Calculated properties

ScMg3Ag4 (P4/mmm)
functional: r²SCAN
absorption cross section per unit volume of a small sphere in water from 400 to 700 nm: 20 μm²/μm³
absorption cross section per unit volume of a small sphere in water from 700 to 1350 nm: 4.7 μm²/μm³

PtZn4 (Im-3m)
functional: r²SCAN
absorption cross section per unit volume of a small sphere in water from 400 to 700 nm: 12 μm²/μm³
absorption cross section per unit volume of a small sphere in water from 700 to 1350 nm: 0.89 μm²/μm³

V4ZnC2As (P-6m2)
functional: r²SCAN
absorption cross section per unit volume of a small sphere in water from 400 to 700 nm: 16 μm²/μm³
absorption cross section per unit volume of a small sphere in water from 700 to 1350 nm: 4.2 μm²/μm³

Y8Se3S4 (C2/m)
functional: r²SCAN
absorption cross section per unit volume of a small sphere in water from 400 to 700 nm: 44 μm²/μm³
absorption cross section per unit volume of a small sphere in water from 700 to 1350 nm: 5.8 μm²/μm³

AuAsTe (Ima2)
functional: r²SCAN+rVV10
absorption cross section per unit volume of a small sphere in water from 400 to 700 nm: 13 μm²/μm³
absorption cross section per unit volume of a small sphere in water from 700 to 1350 nm: 3.9 μm²/μm³

SrPt2GaSi (P4/nmm)
functional: r²SCAN
absorption cross section per unit volume of a small sphere in water from 400 to 700 nm: 28 μm²/μm³
absorption cross section per unit volume of a small sphere in water from 700 to 1350 nm: 4.2 μm²/μm³

Sc4FePt3 (P4/mmm)
functional: r²SCAN
absorption cross section per unit volume of a small sphere in water from 400 to 700 nm: 28 μm²/μm³
absorption cross section per unit volume of a small sphere in water from 700 to 1350 nm: 5.6 μm²/μm³

Ag2SeBr5 (Cmcm)
functional: r²SCAN+rVV10
absorption cross section per unit volume of a small sphere in water from 400 to 700 nm: 13 μm²/μm³
absorption cross section per unit volume of a small sphere in water from 700 to 1350 nm: 14 μm²/μm³

Ca2Pt3Ga4Si (P-4m2)
functional: r²SCAN
absorption cross section per unit volume of a small sphere in water from 400 to 700 nm: 23 μm²/μm³
absorption cross section per unit volume of a small sphere in water from 700 to 1350 nm: 4.7 μm²/μm³

TaPd3Pt4 (I4/mmm)
functional: r²SCAN
absorption cross section per unit volume of a small sphere in water from 400 to 700 nm: 12 μm²/μm³
absorption cross section per unit volume of a small sphere in water from 700 to 1350 nm: 2.7 μm²/μm³

PdGaAl (F-43m)
functional: r²SCAN
absorption cross section per unit volume of a small sphere in water from 400 to 700 nm: 32 μm²/μm³
absorption cross section per unit volume of a small sphere in water from 700 to 1350 nm: 1.0 μm²/μm³

La2Au4InSi3 (P-4m2)
functional: r²SCAN
absorption cross section per unit volume of a small sphere in water from 400 to 700 nm: 14 μm²/μm³
absorption cross section per unit volume of a small sphere in water from 700 to 1350 nm: 6.8 μm²/μm³

YRuAl3 (Pm-3m)
functional: r²SCAN
absorption cross section per unit volume of a small sphere in water from 400 to 700 nm: 15 μm²/μm³
absorption cross section per unit volume of a small sphere in water from 700 to 1350 nm: 5.2 μm²/μm³

Pd5Pt2In2 (C2/m)
functional: r²SCAN
absorption cross section per unit volume of a small sphere in water from 400 to 700 nm: 20 μm²/μm³
absorption cross section per unit volume of a small sphere in water from 700 to 1350 nm: 4.6 μm²/μm³

Sr2Pt6SiP (R-3m)
functional: r²SCAN
absorption cross section per unit volume of a small sphere in water from 400 to 700 nm: 17 μm²/μm³
absorption cross section per unit volume of a small sphere in water from 700 to 1350 nm: 6.8 μm²/μm³

La3Pd7Au2 (R-3m)
functional: r²SCAN
absorption cross section per unit volume of a small sphere in water from 400 to 700 nm: 15 μm²/μm³
absorption cross section per unit volume of a small sphere in water from 700 to 1350 nm: 4.7 μm²/μm³